According to DFT-HSE06, the calcium copper tin sulfide CaCu₂SnS₄ (space group P3₁21, No. 152) has a cell volume per atom of 21.7 A^3/atom.

According to DFT-r2SCAN, the (130) surface plane of potassium yttrium copper sulfide KY₂CuS₄ (space group Cmcm, No. 63) has an ionization potential of 4.44 eV.